{"formula": "Pr2NiGa7", "sg": "P4mm", "xc": "DFT-PBE", "a-axis lattice constant [Å]": 4.327, "unit-cell edge length c [Å]": 10.46}
{"formula": "Ge8S3Se5", "sg": "C2/m", "xc": "DFT (r2SCAN)", "a-axis lattice constant [Å]": 13.55, "unit-cell parameter b [Å]": 7.816, "unit-cell edge length c [Å]": 6.782, "calculated density [g/cm^3]": 5.257, "mean nearest-neighbor separation [Å]": 2.743, "angle between the a and c axes of the conventional cell [deg]": 109.4}
{"formula": "Pt8Bi2Te", "sg": "P4/mmm", "xc": "DFT-PBEsol", "a-axis lattice constant [Å]": 3.969, "unit-cell edge length c [Å]": 12.62, "calculated density [g/cm^3]": 17.59, "mean nearest-neighbor separation [Å]": 2.778, "distance from tellurium to the closest atom in its first coordination shell [Å]": 2.737, "first-shell Te bond distance (max.) [Å]": 2.737}
{"formula": "La2ScFeO6", "sg": "P4/mmm", "xc": "DFT-PBE", "a-axis lattice constant [Å]": 3.985, "unit-cell edge length c [Å]": 7.862, "calculated density [g/cm^3]": 6.313, "mean nearest-neighbor separation [Å]": 2.110, "distance from iron to the closest atom in its first coordination shell [Å]": 1.878, "first-shell Fe bond distance (max.) [Å]": 1.992}
{"formula": "Li5F3Cl2", "sg": "R-3m", "case": "under 3 GPa pressure", "xc": "DFT (r2SCAN)", "a-axis lattice constant [Å]": 3.146, "unit-cell edge length c [Å]": 37.47, "calculated density [g/cm^3]": 2.522, "mean nearest-neighbor separation [Å]": 2.158}
{"formula": "rhombohedral LiNbO3", "sg": "R3c", "case": "-1% uniaxial deformation along [11-20]", "xc": "DFT-PBEsol", "a-axis lattice constant [Å]": 5.129, "unit-cell edge length c [Å]": 13.85, "calculated density [g/cm^3]": 4.698, "mean nearest-neighbor separation [Å]": 1.911, "distance from niobium to the closest atom in its first coordination shell [Å]": 1.876, "first-shell Nb bond distance (max.) [Å]": 2.129, "experimental value": "unstrained LiNbO3 (R3c): density = 4.7 g/cm³ (single crystal, Li-deficient); unstrained LiNbO3 (trigonal, R3c): a = 5.148, c = 13.863 Å (298 K)"}
{"formula": "Sr2HfSnO6", "sg": "P4/mmm", "case": "under 8 GPa pressure", "xc": "DFT-PBE", "a-axis lattice constant [Å]": 4.075, "unit-cell edge length c [Å]": 8.092, "calculated density [g/cm^3]": 7.024, "mean nearest-neighbor separation [Å]": 2.190, "distance from tin to the closest atom in its first coordination shell [Å]": 2.003, "first-shell Sn bond distance (max.) [Å]": 2.038}
{"formula": "Mg3Ni3MnO8", "sg": "R-3m", "xc": "PBE+U", "a-axis lattice constant [Å]": 5.980, "unit-cell edge length c [Å]": 14.50}
{"formula": "CoPt3Al6", "sg": "P3m1", "case": "biaxially strained by +0.8% in the (0001) plane", "xc": "DFT-PBEsol", "a-axis lattice constant [Å]": 4.172, "unit-cell edge length c [Å]": 10.21, "calculated density [g/cm^3]": 8.694, "mean nearest-neighbor separation [Å]": 2.481, "distance from cobalt to the closest atom in its first coordination shell [Å]": 2.391, "first-shell Co bond distance (max.) [Å]": 2.860}
{"formula": "LiCdMnF6", "sg": "C2/c", "xc": "PBE+U", "a-axis lattice constant [Å]": 5.366, "unit-cell parameter b [Å]": 8.826, "unit-cell edge length c [Å]": 9.756, "angle between the a and c axes of the conventional cell [deg]": 91.10}
{"formula": "In2PSb", "sg": "R3m", "case": "+2.4% uniaxial strain along [1-100]", "xc": "DFT-PBE", "a-axis lattice constant [Å]": 4.521, "unit-cell edge length c [Å]": 21.82, "calculated density [g/cm^3]": 5.014, "mean nearest-neighbor separation [Å]": 2.663, "distance from antimony to the closest atom in its first coordination shell [Å]": 2.804, "first-shell Sb bond distance (max.) [Å]": 2.867}
{"formula": "W2MoReS8", "sg": "P3m1", "xc": "PBE+D3(BJ)", "a-axis lattice constant [Å]": 3.148, "unit-cell edge length c [Å]": 24.05, "calculated density [g/cm^3]": 7.291, "mean nearest-neighbor separation [Å]": 2.402, "distance from molybdenum to the closest atom in its first coordination shell [Å]": 2.400, "first-shell Mo bond distance (max.) [Å]": 2.401}
{"formula": "YVCoAu", "sg": "Amm2", "case": "under 2.5 GPa pressure", "xc": "DFT-PBE", "a-axis lattice constant [Å]": 4.397, "unit-cell parameter b [Å]": 3.219, "unit-cell edge length c [Å]": 10.54, "calculated density [g/cm^3]": 8.809, "mean nearest-neighbor separation [Å]": 2.481, "distance from vanadium to the closest atom in its first coordination shell [Å]": 2.259}
{"formula": "FeCoNi", "sg": "Imm2", "case": "+1% uniaxial strain along [010]", "xc": "DFT-PBEsol", "a-axis lattice constant [Å]": 2.434, "unit-cell parameter b [Å]": 3.550, "unit-cell edge length c [Å]": 7.431, "calculated density [g/cm^3]": 8.971, "mean nearest-neighbor separation [Å]": 2.434, "distance from iron to the closest atom in its first coordination shell [Å]": 2.434}
{"formula": "FePt2Ni9", "sg": "Cmmm", "case": "biaxially strained by +1.5% in the (001) plane", "xc": "DFT-PBE", "a-axis lattice constant [Å]": 5.207, "unit-cell parameter b [Å]": 15.61, "unit-cell edge length c [Å]": 3.539, "calculated density [g/cm^3]": 11.25, "mean nearest-neighbor separation [Å]": 2.523, "distance from iron to the closest atom in its first coordination shell [Å]": 2.499}
{"formula": "LuV4Fe4Al4", "sg": "I4/mmm", "xc": "DFT-PBE", "a-axis lattice constant [Å]": 8.634, "unit-cell edge length c [Å]": 4.894}
{"formula": "LaY5O9", "sg": "Cm", "case": "biaxially strained by +1.6% in the (001) plane", "xc": "DFT-PBE", "a-axis lattice constant [Å]": 14.35, "unit-cell parameter b [Å]": 3.609, "unit-cell edge length c [Å]": 8.681, "calculated density [g/cm^3]": 5.457, "mean nearest-neighbor separation [Å]": 2.283, "distance from lanthanum to the closest atom in its first coordination shell [Å]": 2.328}
{"formula": "Ta3CN2", "sg": "Amm2", "case": "+2.25% uniaxial deformation along [010]", "xc": "DFT-PBEsol", "a-axis lattice constant [Å]": 5.804, "unit-cell parameter b [Å]": 9.198, "unit-cell edge length c [Å]": 5.206, "calculated density [g/cm^3]": 13.93, "mean nearest-neighbor separation [Å]": 2.086, "distance from nitrogen to the closest atom in its first coordination shell [Å]": 2.033}
{"formula": "Y2Mn2AlB2", "sg": "C2/c", "xc": "DFT-PBE", "a-axis lattice constant [Å]": 16.11, "unit-cell parameter b [Å]": 5.809, "unit-cell edge length c [Å]": 9.824, "angle between the a and c axes of the conventional cell [deg]": 116.2}
{"formula": "InScMn2O6", "sg": "P-3m1", "xc": "DFT-PBEsol", "a-axis lattice constant [Å]": 3.350, "unit-cell edge length c [Å]": 11.51, "calculated density [g/cm^3]": 5.427, "mean nearest-neighbor separation [Å]": 1.957, "distance from oxygen to the closest atom in its first coordination shell [Å]": 1.882, "first-shell O bond distance (max.) [Å]": 1.935}
{"formula": "Pb2SnSeTe2", "sg": "Cm", "case": "biaxially strained by -2.25% in the (100) plane", "xc": "DFT (r2SCAN)", "a-axis lattice constant [Å]": 23.82, "unit-cell parameter b [Å]": 4.393, "unit-cell edge length c [Å]": 7.709, "calculated density [g/cm^3]": 7.549, "mean nearest-neighbor separation [Å]": 3.051, "distance from selenium to the closest atom in its first coordination shell [Å]": 2.967}
{"formula": "In2SeS", "sg": "Pmn21", "xc": "DFT-PBE", "a-axis lattice constant [Å]": 4.087, "unit-cell parameter b [Å]": 4.939, "unit-cell edge length c [Å]": 10.86, "calculated density [g/cm^3]": 5.161, "mean nearest-neighbor separation [Å]": 2.587}
{"formula": "Hg4ZnSe5", "sg": "R3m", "case": "+2% uniaxial deformation along [0001]", "xc": "DFT-PBEsol", "a-axis lattice constant [Å]": 4.242, "unit-cell edge length c [Å]": 53.60, "calculated density [g/cm^3]": 7.532, "mean nearest-neighbor separation [Å]": 2.602, "distance from zinc to the closest atom in its first coordination shell [Å]": 2.455, "first-shell Zn bond distance (max.) [Å]": 2.548}
{"formula": "Ce2SrPbO6", "sg": "R3", "case": "biaxially strained by -1% in the (11-20) plane", "xc": "DFT-PBEsol", "a-axis lattice constant [Å]": 6.065, "unit-cell edge length c [Å]": 14.87, "calculated density [g/cm^3]": 6.990, "mean nearest-neighbor separation [Å]": 2.278, "distance from cerium to the closest atom in its first coordination shell [Å]": 2.200, "first-shell Ce bond distance (max.) [Å]": 2.285}
{"formula": "Al2PAs", "sg": "R3m", "xc": "DFT-PBEsol", "a-axis lattice constant [Å]": 3.941, "unit-cell edge length c [Å]": 19.32, "calculated density [g/cm^3]": 3.064, "mean nearest-neighbor separation [Å]": 2.393, "distance from aluminum to the closest atom in its first coordination shell [Å]": 2.371, "first-shell Al bond distance (max.) [Å]": 2.456}
{"formula": "PbSe", "case": "two-dimensional structure", "xc": "DFT-PBE", "a-axis lattice constant [Å]": 4.403, "mean nearest-neighbor separation [Å]": 2.820, "distance between the outermost atomic planes [Å]": 2.875}
{"formula": "IrPt2NiSi4", "sg": "Pm", "case": "biaxially strained by +1% in the (010) plane", "xc": "DFT-PBEsol", "a-axis lattice constant [Å]": 5.434, "unit-cell parameter b [Å]": 3.462, "unit-cell edge length c [Å]": 5.955, "calculated density [g/cm^3]": 11.17, "mean nearest-neighbor separation [Å]": 2.371, "distance from platinum to the closest atom in its first coordination shell [Å]": 2.406}
{"formula": "Nb5MoN6", "sg": "Amm2", "case": "-1% uniaxial deformation along [010]", "xc": "DFT-PBE", "a-axis lattice constant [Å]": 5.575, "unit-cell parameter b [Å]": 2.939, "unit-cell edge length c [Å]": 15.46, "calculated density [g/cm^3]": 8.450, "mean nearest-neighbor separation [Å]": 2.193, "distance from niobium to the closest atom in its first coordination shell [Å]": 2.197}
{"formula": "K2Hf2O5", "sg": "Pnna", "case": "-0.75% biaxial strain in the (001) plane", "xc": "DFT-PBEsol", "a-axis lattice constant [Å]": 5.738, "unit-cell parameter b [Å]": 10.56, "unit-cell edge length c [Å]": 8.722, "calculated density [g/cm^3]": 6.473, "mean nearest-neighbor separation [Å]": 2.138, "distance from potassium to the closest atom in its first coordination shell [Å]": 2.522}
{"formula": "Hf4ZrNbN6", "sg": "P3m1", "case": "biaxially strained by +1.5% in the (0001) plane", "xc": "DFT (r2SCAN)", "a-axis lattice constant [Å]": 3.232, "unit-cell edge length c [Å]": 15.46, "calculated density [g/cm^3]": 11.66, "mean nearest-neighbor separation [Å]": 2.248, "distance from niobium to the closest atom in its first coordination shell [Å]": 2.277, "first-shell Nb bond distance (max.) [Å]": 2.281}
{"formula": "LiNbS2", "sg": "P-6m2", "case": "biaxially strained by -1.5% in the (0001) plane", "xc": "DFT-PBEsol", "a-axis lattice constant [Å]": 3.237, "unit-cell edge length c [Å]": 26.93, "calculated density [g/cm^3]": 4.455, "mean nearest-neighbor separation [Å]": 2.457, "distance from niobium to the closest atom in its first coordination shell [Å]": 2.456, "first-shell Nb bond distance (max.) [Å]": 2.525}
{"formula": "TiTaNbC3", "sg": "I4mm", "case": "+0.5% uniaxial deformation along [110]", "xc": "DFT (r2SCAN)", "a-axis lattice constant [Å]": 3.144, "unit-cell edge length c [Å]": 13.27, "calculated density [g/cm^3]": 9.059, "mean nearest-neighbor separation [Å]": 2.173, "distance from carbon to the closest atom in its first coordination shell [Å]": 2.159, "first-shell C bond distance (max.) [Å]": 2.295}